TaSi2 (P3212), Co substituting for Si, 1 in 18
functional: MACE-MPA-0 (machine-learned potential)
substitution energy: 0.81 eV

HgZn5S3Se3 (Pm), P dopant on a S site (next to 2 Hg and 2 Zn), sublattice concentration 1/6
functional: hybrid DFT (HSE06)
remark: doubtful: it includes the strain energy of another functional's geometry
substitution energy: 2.17 eV

Sc2ZnO4 (Fd-3m), Ga dopant on a Zn site, sublattice concentration 1/4
functional: DFT (PBEsol)
substitution energy: 0.79 eV

VAl12 (Im-3), Ga dopant on an Al site, sublattice concentration 1/24
functional: hybrid DFT (HSE06)
substitution energy: 0.03 eV

cubic Pt3Al, Sn dopant on an Al site, sublattice concentration 1/8
functional: hybrid DFT (HSE06)
substitution energy: 1.25 eV

Zr2MoGe2 (P4/mbm), Ti dopant on a Zr site, sublattice concentration 1/12
functional: PET-OMat-S (machine-learned potential)
substitution energy: 0.48 eV

BaYP2O8 (P-3m1), N dopant on an O site (1-fold site), sublattice concentration 1/24
functional: DFT (PBEsol)
substitution energy: 4.67 eV

Sc5InN6 (P2/m), Mg dopant on a Sc site (site 3 of 3), sublattice concentration 1/10
functional: DFT (LDA)
remark: doubtful: it includes the strain energy of another functional's geometry
substitution energy: 3.74 eV